Q: What does LDA give for a ruthenium atom occupying a hafnium lattice site (Ru_Hf) (6-fold site) in Hf₃Ge₂ (P4/mbm) (1 in 18)?
A: The average DOS within approximately ±0.4 eV of the Fermi level is 0.635 states/eV per atom.

Task: estimate the PET-OMAD-S (machine-learned potential) result for a neutral selenium monovacancy (V_Se) (next to 2 Mo and 1 Ti) in TiMo₂NbSe₈ (Pmm2) (24-atom cell, from the pure elements) (remark: doubtful: it includes the strain energy of another functional's geometry).
Answer: E_f 2.64 eV

Task: estimate the r2SCAN+D3(BJ)-ATM result for a neutral palladium monovacancy (V_Pd) in PdCuGaO₄ (Imma) (28-atom cell).
Answer: total spin moment ms of the cell 4 μ_B and maximum local spin moment 0.633 μ_B

Task: estimate the PET-OMAD-S (machine-learned potential) result for ordered K₀.₅Na₀.₅CdSb (P3̄m1).
Answer: mean atomic volume 29.0 A^3/atom

Task: estimate the HSEsol result for the (100) surface of Ba₂Au₂Sn (Immm) (9.5 Å film) (remark: doubtful).
Answer: average DOS within approximately ±0.2 eV of the Fermi level 0.419 states/eV per atom

Task: estimate the HSE06 result for an indium atom occupying an aluminum lattice site (In_Al) (site 2 of 4) in NiCu₅Al₄ (P3m1) (8.33% In).
Answer: average DOS within approximately ±0.4 eV of the Fermi level 0.263 states/eV per atom, spin polarization near EF -4.65 % and maximum local spin moment 1.220 μ_B

Q: What does HSE06 give for the (110) surface of Sc₅Si₂Te₂ (Cmce) (12.9 Å film) (remark: doubtful: it includes the strain energy of another functional's geometry)?
A: The surface energy is 1.32 J/m^2.

Q: What does PBEsol give for Ca₃Ir₂Ge₄ (C2/m)?
A: The Debye temperature (elastic) is 298.5 K.

Task: estimate the revTPSS result for neutral manganese on the selenium site (Mn_Se) in kieserite-type H₂MnSeO₅ (36-atom cell, from the pure elements) (remark: not the ground state; doubtful: it includes the strain energy of another functional's geometry).
Answer: E_f -2.35 eV

Q: What does PBEsol+SOC give for the (112̄0) surface of BaPdAs (P6̄m2) (10.8 Å film)?
A: The theoretical energy band gap is 0.00 eV.

Task: estimate the r²SCAN result for Li2CdSiTe2Se2 (C2).
Answer: shear sound speed (polycrystalline) 1.839 km/s and Debye temperature (elastic) 204.1 K

Task: estimate the PBEsol result for YB₆ (Pm3̄m).
Answer: a-axis lattice constant 4.075 angstrom
In experiments on it, a = 4.103 Å (CaB6 type).

Task: estimate the PBEsol result for NbFeNiGa (I4̄m2).
Answer: formation enthalpy -0.29 eV atom⁻¹

Task: estimate the PBEsol result for Cs2BaHg2S4 (C2/m).
Answer: formation enthalpy -1.04 eV atom⁻¹

Q: What does HSE06 give for the (101) surface of BaScAs (P4/nmm) (4.0 Å film)?
A: The theoretical energy band gap is 0.00 eV.

Task: estimate the r2SCAN+D3(BJ) result for an aluminum atom occupying a platinum lattice site (Al_Pt) (site 2 of 2) in HfPt₃S₈ (C2/m) (1 in 9) (remark: doubtful).
Answer: total spin moment ms of the cell 0.283 μ_B and maximum local spin moment 0.053 μ_B